Computed values

Formula; Space group; System; Method; Remark; Result
zinc selenide; -; Cl(Se) defect; DD-RSH-CAM; this method missed its lab check; "highest stable charge 1 e; lowest stable charge 0.00 e"
CHFBr + Br⁺ + 2e⁻ channel in the electron ionization of gas-phase CHFBr2; -; -; B2GP-PLYP-D3(BJ)//ωB97X-D3(BJ); this method's mean absolute error is over its lab check's limit; thermochemical threshold energy at 0 K 14.36 eV
polar o-Hf0.5Zr0.5O2 with 3.12% of the cations replaced by Ba and 1.56% of the O sites left vacant as compensation; -; (111) thin film under +2% biaxial strain, one quasirandom Zr16Hf15BaO63 supercell; r²SCAN+rVV10; -; "effective coordination number of Ba 7.0; mean bond length of Ba 2.611 Å; effective coordination number of Hf 6.6; mean bond length of Hf 2.138 Å; effective coordination number of Zr 6.5; mean bond length of Zr 2.150 Å"
short-circuited SrRuO3/PbTiO3/SrRuO3 (001) capacitor with a tetragonal P4mm film and SrO-terminated electrodes; -; 17 cation planes thick, ending in TiO2, cubic perovskite SrRuO3 strained to fit the film, abrupt single-domain model, with Sn in place of all the outermost cations at its top interface, polarized toward the top interface, at the interface that the polarization points toward; r²SCAN+rVV10; not checked against measurements; "distance from the film's outermost cations to the electrode's first plane 2.15 Å; buckling of the electrode's first plane 0.26 Å; Bader charge of the nearer half of the electrode -0.56 e/nm²; mean Bader charge of the film's outermost O -1.36 e; greatest height of the film's O beyond its outermost cations -0.19 Å"
gas-phase dissociative electron attachment e⁻ + Si(CH2tBu)Cl3 → Si(CH2tBu)Cl2 + Cl⁻; -; -; PBE0-D3(BJ)//ωB97X-D3(BJ); not checked against measurements; thermochemical threshold energy at 0 K 1.10 eV
O vacancy near the interface of HfO2 on SiO2 on Si(001); -; 0.3 Å into the Si from interface 1, the upper (001) face of Si against SiO2, total charge 0, reaction: Si-Si + H2O → Si-OH + H-Si; r2SCAN meta-GGA; "one path at one site in one model; not checked against measurements"; "forward barrier 3.22 eV; reverse barrier 1.62 eV; reaction energy (final less initial state) 1.60 eV"
the gas-phase reaction AlMe2(OSiH3) → AlMe(OSiH3) + Me; -; -; ωB97M-V//PBE0-D3(BJ); not checked against measurements; "bond dissociation enthalpy at 298 K 356.9 kJ/mol; Gibbs energy of reaction at 298 K and 1 bar 318 kJ/mol; Gibbs energy of reaction at 500 K and 1 bar 291 kJ/mol; Gibbs energy of reaction at 700 K and 1 bar 263 kJ/mol"
a-InGaZnO4 (low density, 5.53 g/cc); -; "O atom (neighbours Zn at 2.03 Å (which has 4 O), In at 2.05 Å (4 O), In at 2.10 Å (5 O); 2.81 Å from the defect) at an O vacancy holding one H (charge +1; as H on metal; the missing O was bonded to 3 In and 1 Ga; nearest metals Ga at 1.9 Å, In at 2.3 Å, In at 2.4 Å, In at 2.5 Å and In at 3.0 Å)"; r2SCAN meta-GGA; "not checked against measurements; a learned potential made the glass; without the cell's charged background, about 0.2 eV higher per unit of positive charge; with the core hole its sign may differ"; "initial-state O 1s binding-energy shift (relative to its element's mean in the defect-free film) 0.38 eV; initial-state O 1s binding-energy shift (relative to the same atom without the defect) 0.53 eV"
Zn/Si co-substituted wurtzite GaN with cation-site fractions of 8.33% Zn and 8.33% Si; -; (0001) thin film under +2% biaxial strain, one quasirandom Ga40Zn4Si4N48 supercell; r²SCAN+rVV10; -; "effective coordination number of Ga 3.9; mean bond length of Ga 1.957 Å; effective coordination number of Zn 4.0; mean bond length of Zn 2.033 Å; effective coordination number of Si 3.9; mean bond length of Si 1.797 Å"
180° DW on (100) in o-ZrO2 (Pca21); -; with the tetragonal pattern reversed and the polar layers in register, strained across the polar axis by -1.5% along a and 0% along b; r²SCAN+rVV10; -; "mean bond length of Zr (inside a domain) 2.153 Å; mean bond length of Zr (at the wall) 2.164 Å; mean bond length of Zr (at the moving wall's transition state) 2.155 Å"
reaction Si2* → 2 Si* on Si-terminated tetragonal MoSi2(112); -; -; harmonic transition-state theory on rev-vdW-DF2; "this method missed its lab check on barriers; the saddle has no imaginary mode on a rigid slab; the surface itself rearranges"; log10 of the backward rate constant in s⁻¹ (300 °C, per site at unit coverages) 11.1
amorphous Ta2O5 with 4.7×10¹⁴ OH/cm²; -; reaction Hf(NEtMe)4 → Hf(NEtMe)3* + NEtMe* (Hf(NEtMe)4 = tetrakis(ethylmethylamido)hafnium), A = 1.27 nm² per cell; rev-vdW-DF2//r²SCAN+rVV10; "not checked against measurements; one patch of a glass that a learned potential made; other bonds change too; the slab has a lower form"; reaction energy (from the separated reactants to the adsorbed products, with the surface annealed) -1.58 eV
an O vacancy near the interface of monoclinic HfO2(001) on amorphous SiO2; -; 0.2 Å into the monoclinic HfO2 from interface 1, at a site bonded to 2 Hf + 1 Si; HSE06 hybrid DFT; "one site in one model; shallow levels aren't counted; the defect moves or rebonds away from this site"; "stable charge with the Fermi level at the VBM of monoclinic HfO2 2 e; stable charge with the Fermi level at the CBM of monoclinic HfO2 -2 e"
reaction Ru(cod)(CO)3(g) + 19 H2O(g) → Ru(s) + 11 CO2(g) + 25 H2(g); -; cod: 1,5-cyclooctadiene; rev-vdW-DF2; this method missed its lab check, putting depositions too far uphill; "electronic reaction energy 7.94 eV; reaction free energy with each gas at 1 bar (200 °C) -4.78 eV; reaction free energy with each gas at 1 bar (300 °C) -6.50 eV; reaction free energy with each gas at 1 bar (400 °C) -8.29 eV"
amorphous Al2O3 with 7.2×10¹⁴ OH/cm²; -; reaction O-H* + Si3H8 → O-SiH2(SiH3)* + SiH4, 10 Pa gas pressure, 1.11 nm² cell; transition-state theory on rev-vdW-DF2//r²SCAN+rVV10; "this method missed its lab check on sticking probabilities; a higher saddle may lie on the way; includes a surface proton's move; one patch of a glass that a learned potential made; other bonds change too; the slab has a lower form; with estimated vibrations"; log10 of the rate constant of the reaction from the adsorbed state in s⁻¹ (250 °C) 1.6
cubic Al2Sc; #227; Sc(Al) defect; PBEsol + dilute-defect thermodynamics; not checked against measurements; effective formation energy at low temperature (stoichiometric crystal) 1.43 eV
an isolated pair of neutral Al and Mo atoms; -; lowest electronic state found; scalar-relativistic r²SCAN; -; "energy of the next electron configuration found above the lowest (0.9 Å apart) 0.97 eV; energy of the next electron configuration found above the lowest (1 Å apart) 0.81 eV; energy of the next electron configuration found above the lowest (1.1 Å apart) 0.59 eV; energy of the next electron configuration found above the lowest (1.2 Å apart) 0.17 eV; energy of the next electron configuration found above the lowest (1.3 Å apart) 0.87 eV; energy of the next electron configuration found above the lowest (1.8 Å apart) 0.43 eV"
gas-phase reaction Si(CH3)2(N(CH3)2)2 + B(OH)(OSiH3)2 → Si(CH3)2(N(CH3)2)(OB(OSiH3)2) + HN(CH3)2; -; "second reactant: a molecular model of boron's hydroxyl; surface modeled: silica"; transition-state theory with Eckart tunneling on ωB97M-V//ωB97X-D3(BJ); "not checked against measurements; part of the path wasn't followed, so the barrier may be higher"; "log10 of the rate constant in cm³ molecule⁻¹ s⁻¹ (100 °C, high-pressure limit) -22.6; log10 of the rate constant in cm³ molecule⁻¹ s⁻¹ (200 °C, high-pressure limit) -21.3; log10 of the rate constant in cm³ molecule⁻¹ s⁻¹ (300 °C, high-pressure limit) -20.5; log10 of the rate constant in cm³ molecule⁻¹ s⁻¹ (400 °C, high-pressure limit) -19.9"
ring opening of adsorbed cyclo[C(CC)CHCHCHCH] to CHCHCHCHCCC* on Mo(110); -; -; harmonic transition-state theory on rev-vdW-DF2; this method missed its lab check on barriers; "log10 of the forward rate constant in s⁻¹ (200 °C) 4.0; log10 of the forward rate constant in s⁻¹ (300 °C) 5.6; log10 of the forward rate constant in s⁻¹ (400 °C) 6.8; log10 of the backward rate constant in s⁻¹ (300 °C) 3.8"
gaseous C6HF5; -; name: pentafluorobenzene; r²SCAN-D4//ωB97X-D3(BJ); not checked against measurements; anion vertical detachment energy 1.44 eV
(111)-oriented TiN with O on every N site of the next growth layer and H attached to one of every three such O atoms; -; "surface Ti atom (bonded to 2 O and 3 N, and to O of the adsorbate; 1.1 Å below the adsorbate-free surface's top heavy atom; one of 2 alike) beside adsorbed atomic O, 1.08 nm⁻² coverage"; r²SCAN ΔSCF on r²SCAN+rVV10 geometries; "its lab check passed, but had no case like this; an idealized termination; a bond of the surface opens"; "core-level Ti 2p3/2 binding-energy shift (relative to the substrate's own line) 0.42 eV; initial-state part of the Ti 2p3/2 shift (relative to the substrate's own line) 0.52 eV; final-state (screening) part of the Ti 2p3/2 shift (relative to the substrate's own line) -0.10 eV"
the aqueous equilibrium [Co(H2O)6]²⁺ + SO4²⁻ ⇌ [Co(SO4)(H2O)5] + H2O; -; ligand, in any protonation state: sulfate; ωB97M-V/SMD//B3LYP-D4 with no outer waters; "this method missed its lab check; the method's mean absolute error on like measurements is 8.1 log units"; "log10 of the binding constant at 25 °C 10.2; standard Gibbs energy of reaction at 25 °C -58.4 kJ/mol"
H-covered Si(001)-2×1; -; "reaction AsH3(g) + H* → AsH2* + H2(g) (exchange with a surface group; the two bonds swap partners) at a surface Si atom, 2.36 nm² cell"; rev-vdW-DF2//r²SCAN+rVV10; not checked against measurements; "adsorption energy before reaction (negative if bound) -0.20 eV; reaction energy (from the separated reactants to the separated products) -0.44 eV; reaction energy (from the separated reactants to the adsorbed products, before desorption) -0.47 eV; desorption energy of the gaseous product 0.03 eV"
atomic H adsorbed on Al/Sc-terminated Al3Sc(111) precovered with 6.9 H per nm²; -; in-plane cell area 2.03 nm²; rev-vdW-DF2; "this method missed its lab check on clean surfaces; the search may have missed a lower arrangement of the layer; the clean surface's cell may differ in width"; change in adsorption energy from the clean surface (positive if weaker) 0.25 eV
amorphous HfO2 with 6.7×10¹⁴ OH/cm²; -; "reaction C11H19O2* + H* → Hthd at a full inhibitor layer of 2,2,6,6-tetramethyl-3,5-heptanedione (enol) (bound by Hthd + OH* → C11H19O2* + H2O; 1.7 per nm²), A = 1.19 nm² per cell"; HSE06-D3(BJ)//r²SCAN+rVV10; "r2SCAN+rVV10 missed its lab check on layers' densities and losses; one patch of a glass that a learned potential made"; "activation barrier 1.32 eV; reaction energy (to the adsorbed products) 1.07 eV; reaction energy (to the separated products) 1.99 eV; desorption energy of the gaseous product 0.92 eV"
polar o-ZrO2 with 6.25% of the cations replaced by Y and 1.56% of the O sites left vacant as compensation; -; biaxially strained (-1%) (001) film, single Zr30Y2O63 SQS, coherent polarization reversal through the tetragonal structure; DFT-LDA; "the same calculation in r2SCAN+rVV10 missed its lab check; real films switch at far lower fields"; "intrinsic coercive field from the path's steepest slope (forward) 7.9 MV/cm; intrinsic coercive field from the path's steepest slope (backward) 7.5 MV/cm"
gas-phase reaction SiEt4 + H2O → SiEt3(OH) + C2H6; -; -; CCSD(T)//PBE0-D3(BJ); "not checked against measurements; the barrier from the reactants' complex may be much higher"; activation enthalpy at 298 K (one step, from separated reactants) 210.3 kJ/mol
elementary step NH2(ads) + O(ads) → NH(ads) + OH(ads) on the Al-terminated (100) surface of RuAl; -; -; harmonic transition-state theory on optB88-vdW//rev-vdW-DF2; "the same calculation in rev-vdW-DF2 missed its lab check on barriers; a lower minimum lies just before the saddle"; "log10 of the forward rate constant in s⁻¹ (200 °C, per site at unit coverages) 6.2; log10 of the forward rate constant in s⁻¹ (300 °C, per site at unit coverages) 7.4; log10 of the forward rate constant in s⁻¹ (400 °C, per site at unit coverages) 8.3"
bixbyite indium oxide; -; Sc(In) defect, charge +1, spin 1/2, on the In site with 6 O at a mean 2.19 Å, about C1 symmetry, nucleus: In with 5 O at 2.08 to 2.19 Å, 2.52 Å from the atom with the most spin; DD-PBE0 on HSE06 geometries; -; "quadrupole coupling eQVzz/h of ¹¹⁵In -127 MHz; net spin on the atom (in its Voronoi cell) -0.007 electrons"
a shorted capacitor of tetragonal (P4mm) PbTiO3 (001) between Rh(001) electrodes; -; 17 cation planes thick, ending in PbO, fcc Rh strained to fit the film, abrupt single-domain model; RPBE on r²SCAN+rVV10 geometries; "the same calculation in r2SCAN+rVV10 missed its lab check; includes any change in the interface's bonding"; change in the electron barrier on polarization switching (pointing away from the electrode minus toward it) 0.24 eV
N2 on S's site in free-standing monolayer 2H-WS2; -; -; r²SCAN+rVV10; -; most stable charge with Fermi level in mid gap 0.00 e
reduction half-cell [Au(OH)2(H2O)2]⁺ + 2 e⁻ ⇌ [Au(OH)2]⁻ + 2 H2O (aqueous); -; -; ωB97M-V/SMD//B3LYP-D4 with 12 explicit outer waters; the method's mean absolute error on like measurements is 0.19 V; standard reduction potential vs SHE 0.92 V